Simulation summary

We ran r²SCAN on Na₂HfF₆ (space group P2₁/c) and found that its formation energy from the elements is -3.66 eV per atom.

When LaIrSi2 (space group Cmcm) is calculated with r²SCAN, the formation energy from the elements is -1.01 eV per atom.

When Cs2SrP6 (space group P6/m) is calculated with r²SCAN+rVV10, the formation energy from the elements is -0.70 eV per atom.

We ran r²SCAN on Ni₃In₂S₂ (space group R3̄m) and found that its formation energy from the elements is -0.49 eV per atom.

When PbSnSb₂Te₂ (space group P3m1) is calculated with GGA-PBEsol, the formation energy from the elements is -0.19 eV per atom.

We ran r²SCAN on Ba₂PtH₄ (space group I4/mmm) and found that its formation energy from the elements is -0.63 eV per atom.

We ran r²SCAN on Y₂IrH₂ (space group I4/mmm) and found that its formation energy from the elements is -0.81 eV per atom.

When CsAcO₂ (space group R3m) is calculated with GGA-PBEsol, the formation energy from the elements is -2.53 eV per atom.

When Li₂Zn₂Ga₃P₅ (space group I4̄m2) is calculated with r²SCAN+rVV10, the formation energy from the elements is -0.54 eV per atom.

We ran r²SCAN on TiCr₂ (space group Fd3̄m) and found that its formation energy from the elements is 0.08 eV per atom.

When TiRuGe (space group Ima2) is calculated with r²SCAN, the formation energy from the elements is -0.72 eV per atom.

We ran GGA-PBEsol on OsB2 (space group P63/mmc) and found that its formation energy from the elements is -0.23 eV per atom.

We ran r²SCAN+U on La2NiMnO6 (space group P21/c) and found that its formation energy from the elements is -2.84 eV per atom.

We ran HSE on TlNbO4 (space group P2/c) and found that its formation energy from the elements is -1.87 eV per atom.

We ran r²SCAN on BaCa(CO3)2 (space group R32) and found that its formation energy from the elements is -2.42 eV per atom.

We ran GGA-PBEsol on Rb₂Sr(TeO₃)₂ (space group R3̄) and found that its formation energy from the elements is -1.71 eV per atom.

When CaMgAu (space group I4/mmm) is calculated with GGA-PBEsol, the formation energy from the elements is -0.60 eV per atom.

When MgHf2N3 (space group P-3m1) is calculated with r²SCAN+rVV10, the formation energy from the elements is -1.81 eV per atom.

We ran r²SCAN+rVV10 on Na₂InSn (space group Pmmm) and found that its formation energy from the elements is -0.19 eV per atom.

We ran r²SCAN on KHgAsO₄ (space group Fdd2) and found that its formation energy from the elements is -1.32 eV per atom.

When LiB₃O₅ (space group I4̄2d) is calculated with r²SCAN+rVV10, the formation energy from the elements is -2.59 eV per atom. Experimentally, LiB3O5 (orthorhombic, Pna21) has a formation enthalpy of -2335.9 kJ/mol (298 K).

We ran GGA-PBEsol on Rh₂H (space group P4̄m2) and found that its formation energy from the elements is 0.08 eV per atom.

We ran r²SCAN on TiBH (space group R3̄m) and found that its formation energy from the elements is -0.82 eV per atom.

We ran r²SCAN on Sr₂AuH₂I (space group P4mm) and found that its formation energy from the elements is -0.97 eV per atom.

When PtI₂ (space group P2₁/c) is calculated with r²SCAN+D4, the formation energy from the elements is -0.14 eV per atom. Measurements on PtI2 (phase not stated) find a formation enthalpy of -17.15 kJ/mol, or -0.05926 eV/atom (298 K).

We ran r²SCAN on CsBeF₃ (space group Cmc2₁) and found that its formation energy from the elements is -3.38 eV per atom.

When CsPbClF₂ (space group P4mm) is calculated with GGA-PBEsol, the formation energy from the elements is -2.18 eV per atom.

When Li₆Zr₄S₁₁ (space group C2/m) is calculated with r²SCAN, the formation energy from the elements is -1.70 eV per atom.

When Rb₂PtS₂ (space group Immm) is calculated with r²SCAN+rVV10, the formation energy from the elements is -1.10 eV per atom.

When Sr₂Sb₂O₂Se₃ (space group C2/c) is calculated with r²SCAN+rVV10, the formation energy from the elements is -1.71 eV per atom.

We ran r²SCAN+rVV10 on CaCuGa (space group Pnma) and found that its formation energy from the elements is -0.38 eV per atom.

When Y₂ScSi₂ (space group P4/mbm) is calculated with r²SCAN+rVV10, the formation energy from the elements is -0.85 eV per atom.